Mn₂CrTaO₆ (R3, rhombohedral), temperature: 600 K / r²SCAN+U / lattice heat conductivity 3.0 W m-1 K-1 / lattice thermal conductivity without isotope scattering 3.0 W m-1 K-1 / lattice thermal conductivity of a polycrystal with 100 nm grains 2.2 W m-1 K-1 / lattice thermal diffusivity 0.84 mm²/s / ρc_v 3.52 MJ/(m³ K) / C_v-weighted anharmonic phonon linewidth as % of frequency 5.9
tin selenohypodiphosphate (P2₁/c, monoclinic), temperature: 300 K / r²SCAN+rVV10 / lattice heat conductivity 0.48 W m-1 K-1 / lattice thermal conductivity without isotope scattering 0.48 W m-1 K-1 / lattice thermal conductivity of a polycrystal with 100 nm grains 0.42 W m-1 K-1 / lattice thermal diffusivity 0.32 mm²/s / ρc_v 1.48 MJ/(m³ K) / C_v-weighted anharmonic phonon linewidth as % of frequency 6.2
YSnF₇ (P2₁/c, monoclinic), temperature: 600 K / r²SCAN / lattice thermal conductivity (κ_l) along [100] 1.5 W m-1 K-1 / lattice thermal conductivity κ_l in the b direction 1.5 W m-1 K-1 / c-axis phonon thermal conductivity k_ph 1.5 W m-1 K-1
CaMg₂F₆ (C2/m, monoclinic), temperature: 300 K / r²SCAN / lattice heat conductivity 5.3 W m-1 K-1 / lattice thermal conductivity without isotope scattering 5.3 W m-1 K-1 / lattice thermal conductivity of a polycrystal with 100 nm grains 4.0 W m-1 K-1 / lattice thermal diffusivity 2.0 mm²/s / ρc_v 2.63 MJ/(m³ K) / C_v-weighted anharmonic phonon linewidth as % of frequency 3.5
ZnInCrS₄ (Imma, orthorhombic), temperature: 600 K / r²SCAN / lattice heat conductivity 3.8 W m-1 K-1 / lattice thermal conductivity without isotope scattering 3.9 W m-1 K-1 / lattice thermal conductivity of a polycrystal with 100 nm grains 2.3 W m-1 K-1 / lattice thermal diffusivity 1.9 mm²/s / ρc_v 2.05 MJ/(m³ K) / C_v-weighted anharmonic phonon linewidth as % of frequency 3.1
ScGeSbO₆ (P4₂nm, tetragonal), temperature: 300 K / r²SCAN / lattice thermal conductivity (κ_l) along [100] 19 W m-1 K-1 / lattice thermal conductivity κ_l in the b direction 19 W m-1 K-1 / c-axis phonon thermal conductivity k_ph 22 W m-1 K-1
β-tantalum metal (P4₂/mnm, tetragonal), temperature: 600 K / r²SCAN (remark: metallic, and in good metals electrons carry most of the heat; by r2SCAN, their part is 3.7 W/(m K) at 300 K; the lattice part leaves out scattering by electrons, so may be too high) / lattice thermal conductivity (κ_l) along [100] 3.4 W m-1 K-1 / lattice thermal conductivity κ_l in the b direction 3.4 W m-1 K-1 / c-axis phonon thermal conductivity k_ph 6.0 W m-1 K-1
MgGaAlTe₂Se₂ (P1, triclinic), temperature: 600 K / r²SCAN+rVV10 / lattice thermal conductivity (κ_l) along [100] 2.4 W m-1 K-1 / lattice thermal conductivity κ_l in the b direction 2.5 W m-1 K-1 / c-axis phonon thermal conductivity k_ph 3.3 W m-1 K-1
columbite cobalt niobate, temperature: 600 K / r²SCAN+U / lattice thermal conductivity (κ_l) along [100] 2.8 W m-1 K-1 / lattice thermal conductivity κ_l in the b direction 2.7 W m-1 K-1 / c-axis phonon thermal conductivity k_ph 3.8 W m-1 K-1
FeSeS (P2₁/c, monoclinic), temperature: 300 K / r²SCAN / lattice heat conductivity 24 W m-1 K-1 / lattice thermal conductivity without isotope scattering 26 W m-1 K-1 / lattice thermal conductivity of a polycrystal with 100 nm grains 14 W m-1 K-1 / lattice thermal diffusivity 10 mm²/s / ρc_v 2.40 MJ/(m³ K) / C_v-weighted anharmonic phonon linewidth as % of frequency 0.23
Pt₂Sc₂O₇ (Fd3̄m, cubic), temperature: 300 K / r²SCAN / lattice heat conductivity 16 W m-1 K-1 / lattice thermal conductivity without isotope scattering 17 W m-1 K-1 / lattice thermal conductivity of a polycrystal with 100 nm grains 6.6 W m-1 K-1 / lattice thermal diffusivity 6.0 mm²/s / ρc_v 2.77 MJ/(m³ K) / C_v-weighted anharmonic phonon linewidth as % of frequency 1.9
Pd(SeO₃)₂ (P2₁/c, monoclinic), temperature: 300 K / r²SCAN / lattice thermal conductivity (κ_l) along [100] 18 W m-1 K-1 / lattice thermal conductivity κ_l in the b direction 8.1 W m-1 K-1 / c-axis phonon thermal conductivity k_ph 13 W m-1 K-1
sodium manganese dioxide (Pmmn, orthorhombic), temperature: 300 K / r²SCAN+U / lattice thermal conductivity (κ_l) along [100] 24 W m-1 K-1 / lattice thermal conductivity κ_l in the b direction 6.5 W m-1 K-1 / c-axis phonon thermal conductivity k_ph 6.2 W m-1 K-1
B₄TeO₈ (C2/c, monoclinic), temperature: 600 K / r²SCAN / lattice thermal conductivity (κ_l) along [100] 4.8 W m-1 K-1 / lattice thermal conductivity κ_l in the b direction 4.8 W m-1 K-1 / c-axis phonon thermal conductivity k_ph 5.5 W m-1 K-1
orthorhombic MgB₁₂C₂, temperature: 300 K / r²SCAN / lattice heat conductivity 39 W m-1 K-1 / lattice thermal conductivity without isotope scattering 45 W m-1 K-1 / lattice thermal conductivity of a polycrystal with 100 nm grains 18 W m-1 K-1 / lattice thermal diffusivity 16 mm²/s / ρc_v 2.48 MJ/(m³ K) / C_v-weighted anharmonic phonon linewidth as % of frequency 0.31
MgAl2Te2Se2 (P1), at 300 K / r²SCAN+rVV10 / lattice heat conductivity 6.3 W m-1 K-1 / lattice thermal conductivity without isotope scattering 6.5 W m-1 K-1 / lattice thermal conductivity of a polycrystal with 100 nm grains 3.4 W m-1 K-1 / lattice thermal diffusivity 4.8 mm²/s / ρc_v 1.32 MJ/(m³ K) / C_v-weighted anharmonic phonon linewidth as % of frequency 0.80
Mn₂ZrGe₄O₁₂ (P4/nbm, tetragonal), temperature: 300 K / r²SCAN+U / lattice heat conductivity 4.0 W m-1 K-1 / lattice thermal conductivity without isotope scattering 4.1 W m-1 K-1 / lattice thermal conductivity of a polycrystal with 100 nm grains 2.8 W m-1 K-1 / lattice thermal diffusivity 1.6 mm²/s / ρc_v 2.53 MJ/(m³ K) / C_v-weighted anharmonic phonon linewidth as % of frequency 2.2
monoclinic silver monoxide, temperature: 600 K / r²SCAN / lattice heat conductivity 3.1 W m-1 K-1 / lattice thermal conductivity without isotope scattering 3.1 W m-1 K-1 / lattice thermal conductivity of a polycrystal with 100 nm grains 2.7 W m-1 K-1 / lattice thermal diffusivity 1.1 mm²/s / ρc_v 2.92 MJ/(m³ K) / C_v-weighted anharmonic phonon linewidth as % of frequency 3.5
MnSc₂SnO₆ (R3, rhombohedral), temperature: 300 K / r²SCAN+U / lattice thermal conductivity (κ_l) along [100] 9.1 W m-1 K-1 / lattice thermal conductivity κ_l in the b direction 9.1 W m-1 K-1 / c-axis phonon thermal conductivity k_ph 9.4 W m-1 K-1
BaSr2Mn2Si4O14 (C2), at 600 K / r²SCAN+U / lattice heat conductivity 1.9 W m-1 K-1 / lattice thermal conductivity without isotope scattering 1.9 W m-1 K-1 / lattice thermal conductivity of a polycrystal with 100 nm grains 1.7 W m-1 K-1 / lattice thermal diffusivity 0.68 mm²/s / ρc_v 2.88 MJ/(m³ K) / C_v-weighted anharmonic phonon linewidth as % of frequency 3.6
Sr₂YFeO₅ (Cmc2₁, orthorhombic), temperature: 600 K / r²SCAN+U / lattice heat conductivity 2.1 W m-1 K-1 / lattice thermal conductivity without isotope scattering 2.1 W m-1 K-1 / lattice thermal conductivity of a polycrystal with 100 nm grains 1.8 W m-1 K-1 / lattice thermal diffusivity 0.75 mm²/s / ρc_v 2.74 MJ/(m³ K) / C_v-weighted anharmonic phonon linewidth as % of frequency 5.1
NiGaS₂ (I2₁2₁2₁, orthorhombic), temperature: 300 K / r²SCAN / lattice thermal conductivity (κ_l) along [100] 4.0 W m-1 K-1 / lattice thermal conductivity κ_l in the b direction 3.6 W m-1 K-1 / c-axis phonon thermal conductivity k_ph 3.8 W m-1 K-1
Sr2CuCl6 (P21/c), at 300 K / r²SCAN+rVV10 / lattice heat conductivity 1.0 W m-1 K-1 / lattice thermal conductivity without isotope scattering 1.0 W m-1 K-1 / lattice thermal conductivity of a polycrystal with 100 nm grains 0.83 W m-1 K-1 / lattice thermal diffusivity 0.62 mm²/s / ρc_v 1.62 MJ/(m³ K) / C_v-weighted anharmonic phonon linewidth as % of frequency 5.3
In2GaVO6 (R3), at 300 K / r²SCAN+U / lattice thermal conductivity (κ_l) along [100] 6.7 W m-1 K-1 / lattice thermal conductivity κ_l in the b direction 6.7 W m-1 K-1 / c-axis phonon thermal conductivity k_ph 7.5 W m-1 K-1